Simulation summary

Formula  Symmetry  System  Method  Remark  Result
CS2  Pbcn  at 0.5 GPa  r2SCAN+D3(BJ)  doubtful  average electron effective mass 1.24 m_e
TaNiSi  Pnma  -  PET-OMat-S (machine-learned potential)  -  V/N 13.5 Å^3/atom